Computed values

We ran Boltzmann equation in r2SCAN+rVV10 on Be9Sb2SiTe8 in #115 and found that its ratio of the best direction's lattice thermal conductivity to the worst's at 300 K by the Boltzmann equation in r2SCAN is 1.28, its lattice thermal conductivity in its worst direction at 300 K by the Boltzmann equation in r2SCAN is 35.13 W/(m K), its mean width of the phonons, as a share of their frequency, at 300 K by the Boltzmann equation in r2SCAN is 0.21 % and its mean lattice thermal conductivity in r2SCAN with dispersion forces at 300 K is 41.6 W/(m K).

We ran r2SCAN on HfZn in #221 and found that its density is 11.53 g/cm³, its energy above competing phases is 7 meV/atom, its cohesive energy is 4.19 eV/atom and its states at Fermi level is 0.24 per eV per atom.

When CuMgO2 in #67 is calculated with Boltzmann equation in the hybrid HSE06, the share of the lattice thermal conductivity that is tunnelling between modes at 300 K by the Boltzmann equation in HSE06 is 2.36 % and the mean width of the phonons, as a share of their frequency, in HSE06 at 300 K is 1.5 %.

When Sc3ZrAu4 in #229 is calculated with r2SCAN, the formation energy is -0.8 eV per atom.

When Cd5GeAs2S4 in P-4m2 is calculated with r2SCAN, the density is 4.97 g/cm³, the energy above competing phases is 32 meV/atom, the cohesive energy is 2.79 eV/atom and the states at Fermi level is 0.01 per eV per atom.

We ran r2SCAN+U on TiW18O38 in #5 and found that its volume is 12 Å³ per atom.

We ran r2SCAN on HfTaZnGa4Si in #25 and found that its volume is 16 Å³ per atom.

When Co3P in #62 is calculated with r2SCAN, the formation energy is -0.2 eV per atom.

When ZnAl2Te4 in #121 is calculated with HSE06, the calculated least direct gap is 2.28 eV, the density is 4.84 g/cm³ and the energy above competing phases is 8 meV/atom. In the lab, ZnAl2Te4 (defect chalcopyrite, I-4) shows a density of 4.95 g/cm³ (structure assignment uncertain).

We ran TASK on Li4Al3NbO8 in #194 and found that its calculated excess of the least direct gap over the band gap in TASK is 0.11 eV.

We ran HSE06 on Y2WO6 in #150 and found that its net magnetic moment is 0.0 μB per atom.

We ran HSE06 on TlGaP2 in #122 and found that its formation energy is -0.2 eV per atom.

When ordered CdSe0.25S0.75 in #121 is calculated with r2SCAN, the density is 4.95 g/cm³, the energy above competing phases is 5 meV/atom and the cohesive energy is 2.75 eV/atom.

When Mg8Ru5Os3B32 in #6 (gap: HSE06, wavelength: 193, period: 100, width: 30, height: 150) is calculated with r2SCAN, with independent particles, the film's refractive index n at 193 nm is 2.01 and the film's extinction coefficient k at 193 nm is 1.87.

When LaI2 in #139 is calculated with rev-vdW-DF2, the net magnetic moment is 0.0 μB per atom.

When InGaSe3 in #169 is calculated with r2SCAN+rVV10, the net magnetic moment is 0.0 μB per atom.

When the (100) face of WOF6 in #8 is calculated with r2SCAN+U+rVV10, the surface energy is 0.1 J/m².

We ran r2SCAN+rVV10 on In2Ge2O6F in Fd-3m and found that its width of the clear window above the lowest plasmon is 0.01 eV, its width of the hyperbolic range of photon energy is 0.00 eV, its chroma C* is 18, its lightness L* is 34, its redness a* is 0.00 and its yellowness b* is -18.

When PbSb2Te4 in #166 (temperature: 600, bands: hse06, carriers: holes, doping: 19) is calculated with perturbation theory (r2SCAN), the electronic permittivity, as AMSET was given it is 31.4.

We ran r2SCAN+U on CsV3O8 in #11 and found that its calculated least direct gap is 2.51 eV.

We ran r2SCAN on Er2PdH6 in #139 and found that its shear modulus is 34.5 GPa and its Young's modulus is 93.5 GPa.

When MAX-phase Zr2GaC is calculated with r2SCAN, from the Fermi surface, the mean plasma frequency is 3.92 eV.

We ran r2SCAN on the (101) face of TaOsP in #62 and found that its work function is 4.2 eV.

When the (110) face of Pd2Cu2H3 in #65 is calculated with PBEsol, the work function is 5.1 eV.

When the (20-21) surface of Ti2Nb in P6/mmm is calculated with r2SCAN, the surface energy is 2.1 J/m².

When HfSn2S4 in #62 is calculated with TASK, the calculated excess of the least direct gap over the band gap in TASK is 0.00 eV.

When LaSiAsPH in Pca21 (temperature: 300) is calculated with Boltzmann equation in PET-MAD, on a structure that the potential relaxed and DFT didn't, the mean lattice thermal conductivity at 300 K by the Boltzmann equation in a learned potential is 6.72 W/(m K), the lattice thermal conductivity in its best direction at 300 K by the Boltzmann equation in a learned potential is 10.01 W/(m K), the lattice thermal conductivity in its worst direction at 300 K by the Boltzmann equation in a learned potential is 3.04 W/(m K), the ratio of the best direction's lattice thermal conductivity to the worst's at 300 K by the Boltzmann equation in a learned potential is 3.29, the mean lattice thermal conductivity with one isotope of each element at 300 K by the Boltzmann equation in a learned potential is 6.76 W/(m K) and the mean width of the phonons, as a share of their frequency, at 300 K by the Boltzmann equation in a learned potential is 1.16 %.

We ran r2SCAN on NiO2 in #10 and found that its bulk modulus is 169 GPa.

When Cs2WO4 in #12 is calculated with r2SCAN, the electronic permittivity by r2SCAN is 2.66.

We ran r2SCAN on Tb2ScSe3 in #164 and found that its bulk modulus is 87 GPa.

When the (111) face of Ta2ZnGa5 in #115 is calculated with r2SCAN, the surface energy is 1.6 J/m².

We ran r2SCAN on Ti2VMoC4 in #166 and found that its energy above competing phases is 85 meV/atom and its states at Fermi level is 0.41 per eV per atom.